At the HSE level, MnSb2O6 (manganese antimonate) (P321, No. 150) shows a heat of formation of -1.56 eV per atom.

According to r²SCAN, Pd5Se4 (P21/c, No. 14) has a heat of formation of -0.33 eV per atom.

At the r2SCAN+rVV10 level, skutterudite Sn3Ir2Te3 (R-3) shows a heat of formation of -0.45 eV per atom.

According to r²SCAN, Zr4TaC5 (I4/mmm, No. 139) has a heat of formation of -0.95 eV per atom.

According to r²SCAN, NaCuZrSe3 (Pnma, No. 62) has a heat of formation of -1.26 eV per atom.

According to r²SCAN, Nb48FeSi15 (P1) has a heat of formation of -0.44 eV per atom.

According to r2SCAN+rVV10, Bi2TeO6 (Cmce, No. 64) has a heat of formation of -1.34 eV per atom.

At the r²SCAN level, Y3AgN (Pm-3m, No. 221) shows a heat of formation of -0.85 eV per atom.